DFT results

[harmonic transition-state theory on optB88-vdW//rev-vdW-DF2] bond-breaking step RuOF* → RuO* + F* on zinc-precovered ruthenium (0001), 13.8 Zn nm⁻², 1.02 nm² cell (remark: the same calculation in rev-vdW-DF2 missed its lab check on clean surfaces' barriers; the surface itself rearranges): log10 of the backward rate constant in s⁻¹ (300 °C, per site at unit coverages) = 6.4
[harmonic transition-state theory on RPBE//rev-vdW-DF2] the reaction SiF3I* → SiF3* + I* on Si-terminated C54-TiSi2(111): log10 of the backward rate constant in s⁻¹ (300 °C, per site at unit coverages) = 2.9, log10 of the reaction probability per collision from the gas (300 °C) = -9.6
[harmonic transition-state theory on optB88-vdW//rev-vdW-DF2] loss of one Cl atom from adsorbed AlH(CH3)2Cl to the surface, forming AlH(CH3)2* and Cl*, on Al-terminated CuAl2(001) (θ phase) (remark: the same calculation in rev-vdW-DF2 missed its lab check on barriers): log10 of the backward rate constant in s⁻¹ (300 °C, per site at unit coverages) = 10.7
[harmonic transition-state theory on optB88-vdW//rev-vdW-DF2] the reaction CH3CCH2* → CH3CCH* + H* on Mo(110) (remark: the same calculation in rev-vdW-DF2 missed its lab check on barriers; no saddle, as the path falls straight to the products): log10 of the backward rate constant in s⁻¹ (300 °C, per site at unit coverages) = 2.2
[harmonic transition-state theory on r2SCAN+rVV10//rev-vdW-DF2] surface step MoO2Cl2* + H* ⟶ MoO2Cl* + HCl* on tetragonal MoSi2(112) terminated by Si (remark: the same calculation in rev-vdW-DF2 missed its lab check on barriers; the surface itself rearranges; a lower path, on which other bonds change too, may exist; only an estimate, as no saddle converged): log10 of the backward rate constant in s⁻¹ (300 °C, per site at unit coverages) = -0.8
[harmonic transition-state theory on RPBE//rev-vdW-DF2] reaction Rh(EtCp)(CO)2* + O* → Rh(cyclo[C(CHCH3)CHCHCHCH])(CO)2* + OH* on Rh(111) (remark: a ligand is bound by another atom than usual; the barrier may be too low, as DFT didn't follow the whole path): log10 of the backward rate constant in s⁻¹ (300 °C, per site at unit coverages) = 8.7
[harmonic transition-state theory on r2SCAN+rVV10//rev-vdW-DF2] loss of one H atom from adsorbed CH3C(CH3)NCCHN to the Al/Co-terminated CoAl(110) surface, leaving CH3C(CH2)NCCHN* and H* (remark: the same calculation in rev-vdW-DF2 missed its lab check on barriers; the slab's lower magnetic state isn't used): log10 of the backward rate constant in s⁻¹ (300 °C, per site at unit coverages) = 3.5
[harmonic transition-state theory on RPBE//rev-vdW-DF2] fragmentation of cyclo[CH(SiI3)CHCHCHCH] into Cp and SiI3 (all species adsorbed) on the (210) plane of TiSi (Si termination, axes ordered b < c < a) (remark: an adsorbate has partly split; close to its periodic image, so may depend on the cell's size; a lower minimum than the products' lies just after the saddle): log10 of the backward rate constant in s⁻¹ (300 °C, per site at unit coverages) = -5.1
[harmonic transition-state theory on r2SCAN+rVV10//rev-vdW-DF2] β-Mo2N(001) surface reaction N2H4(ad) + Cl(ad) → NH2NH(ad) + HCl(ad) (Mo/N termination) (remark: the same calculation in rev-vdW-DF2 missed its lab check on barriers; no saddle, and the path may rise further): log10 of the backward rate constant in s⁻¹ (300 °C, per site at unit coverages) = 11.5